{"compound": "(001) surface of α-PbO2-type (Pbcn) GeO2", "system": "Δμ_H2O = -1.0 eV (vs. the gas-phase H2O molecule, 0 K), most stable termination identified", "method": "r2SCAN+rVV10", "remark": "not checked against measurements", "water surface coverage [H2O per nm²]": 10.9}